amorphous InGaZnO4 of low density (5.53 g/cm³), Ga atom (bonded to 4 O; 3.59 Å from the defect) at an O vacancy (charge 0; the missing O was bonded to 3 In; nearest metals In at 1.8 Å, In at 2.3 Å, In at 2.3 Å, Ga at 3.6 Å and Zn at 3.6 Å)
functional: r²SCAN
remark: not checked against measurements; a learned potential made the glass; with the core hole its sign may differ
initial-state Ga 1s binding-energy shift (relative to its element's mean in the defect-free film): 0.23 eV
initial-state Ga 1s binding-energy shift (relative to the same atom without the defect): 0.11 eV